DFT results

(0001) face of beta-Si3N4 bearing 6.0 NH2 and 6.0 NH species per square nanometre, O atom (in a molecule with no bond to the surface; bonded to C; accepting an H bond from N) of intact adsorbed EtCOOH, θ = 0.67 nm⁻²; HSE06 ΔSCF on r²SCAN+rVV10 geometries (remark: not checked against measurements); core-level O 1s binding-energy shift relative to O bonded to C in gaseous EtCOOH: -2.39 eV
clean (111) surface of palladium, O atom (bonded to Mo, and to Pd of the surface) of intact adsorbed MoO2Cl2, θ = 0.95 nm⁻²; r²SCAN ΔSCF on r²SCAN+rVV10 geometries (remark: not checked against measurements; at best metastable, as a reacted form is lower); O 1s BE shift (after adding the work function of the surface without adsorbates, reference: O attached to Mo in MoO2Cl2 vapor): -3.31 eV; O 1s BE shift, initial-state part (adsorbate-free surface WF added, reference: O bonded to Mo in gas-phase MoO2Cl2): -0.21 eV; electronic relaxation part of the work-function-corrected oxygen 1s XPS shift vs. O attached to Mo in MoO2Cl2 vapour (Φ of the adsorbate-free surface added): -3.10 eV
cation-terminated In0.5Ga0.5As(001)/Al2O3 heterostructure, O atom (bonded to 4 Al at 1.77 to 2.15 Å; 4.8 Å from the defect's centre; 5.0 Å into the amorphous Al2O3 from the interface) at an O vacancy (charge +2; 0.8 Å into the amorphous Al2O3 from the interface) in a stack; PBEsol ΔSCF on HSE06 geometries (remark: atoms' shifts narrowly missed their lab check; one small model of the interface; the alloy is an ordered stand-in; atoms move off their sites); oxygen 1s binding energy minus its average over the interior of the amorphous Al2O3 lacking the defect: 1.04 eV; O 1s core-level shift in the initial-state approximation, relative to the average for atoms inside the amorphous Al2O3 in the absence of the defect: 1.33 eV; O 1s binding energy shift arising from final-state effects, relative to the average line inside the amorphous Al2O3 in the absence of the defect: -0.29 eV
Al2O3 on Ga-terminated GaAs(001), O atom (bonded to 1 Al at 1.81 Å and 2 Ga at 1.91 Å; 1.9 Å from the defect's centre; 0.3 Å into the amorphous Al2O3 from the interface) at a Ga dangling bond (backed by two As and one O) (charge 0; spin moment 1 μB; 0.5 Å into the GaAs from the interface) in a stack; r²SCAN ΔSCF on HSE06 geometries (remark: atoms' shifts narrowly missed their lab check; one small model of the interface; the mean of any spin-split line); XPS binding-energy shift of O 1s from the same atom's defect-free value: -0.19 eV